Simulation summary

## ZnAlInSiN4 in I-4
SG4 results
cell volume per atom: 11 Å^3/atom

## Sm3LaN4 in Pm-3m
DFT-PBEsol results
volumetric mass density: 8.329 g/cm3
average nearest-neighbor distance: 2.525 Å
lattice constant a: 5.050 Å
mean nearest-neighbour (NN) distance of samarium for a coordination number of 6: 2.525 Å
mean nearest-neighbour (NN) distance of lanthanum for a coordination number of 6: 2.525 Å

## GaNi3Ca2Si4 in P-4m2, strontium incorporated on the calcium sublattice, substitution level 1/8
r²SCAN+SOC results
DOS within ~0.4 eV of EF: 0.384 states/eV per atom

## NbRu3Co2Al4 in P4mm, neutral Al vacancy (site 3 of 4), 40-atom cell, from the pure elements
DFT-r2SCAN results
formation energy E_f: 3.7 eV